Computed values

formula & case & theory & remark & ¹H HFC A$_{xx}$ (principal value of smallest magnitude) [MHz] & median-magnitude eigenvalue of A(¹H) [MHz] & largest-magnitude principal value of the ¹H hyperfine tensor [MHz] \\
\hline
cubic yttrium oxide & H in an interstitial position adjacent to a substitutional Ge impurity at the Y site, charge -1, spin 1/2, on the Y site with 6 O at a mean 2.28 Å, about C1 symmetry, nucleus: H with 1 O at 0.99 Å and 2 Y at 2.65 to 2.75 Å, part of the defect, 2.24 Å from the atom with the most spin & HSE & this charge is never the stable one & -20.7 & -21.3 & 29.5 \\
A-type lanthanum oxide & H in an interstitial position adjacent to a substitutional Y impurity at the La site, charge 0, spin 1/2, about Cs symmetry, nucleus: H with 6 O at 2.45 to 2.56 Å and 6 La at 2.72 to 2.77 Å, part of the defect and with the most spin & HSE & this charge is never the stable one & 1147 & 1149 & 1155 \\
alpha-germanium & H in an interstitial position adjacent to a substitutional C impurity, at the measured lattice, charge 0, spin 1/2, about C3v symmetry, nucleus: H with 1 C at 1.11 Å, part of the defect, 2.17 Å from the atom with the most spin & HSE & - & 12.8 & -42.6 & -42.6 \\
3C-silicon carbide & H in an interstitial position adjacent to a substitutional B impurity at the C site, 3C polytype, charge +1, spin 1/2, about C2v symmetry, nucleus: H with 1 B at 1.18 Å and 2 Si at 1.72 Å, part of the defect, 1.18 Å from the atom with the most spin & HSE & probably depends on the cell's size & -1.21 & -10.3 & -20.0 \\